DFT results

According to PET-OMAD-S (machine-learned potential), BaTiN2 [P4/nmm] has a min. optical phonon freq. at Γ (imag. as negative) of 109.0 1/cm.